Calculated properties

* a-InGaZnO$_{4}$ (low density, 4.75 g/cc), Ga atom (neighbours O at 1.83, 1.84 and 1.84 Å; H at 1.60 Å; nearest metal Zn at 2.94 Å; 1.6 Å from the defect) at an O vacancy holding one H (charge -1; as H on metal; the missing O was bonded to 1 Ga and 3 Zn; nearest metals Ga at 1.7 Å, Zn at 1.8 Å, Zn at 2.1 Å, Ga at 3.7 Å and In at 3.7 Å): r²SCAN ΔSCF (remark: not checked against measurements; a learned potential made the glass; it may ionize in a larger cell; metals trap two of the electrons, and in HSE06 such forms are almost never as stable as charge +1; without the cell's charged background, about 0.2 eV higher per unit of positive charge) core-level Ga 2p binding-energy shift (relative to its element's mean in the defect-free film) 0.09 eV